DFT (PBEsol) run on CdSnAsP in Ama2, No. 40, ordered C2 structure with 58% unlike-atom pairs finished: volume = 26.5 Å³ per atom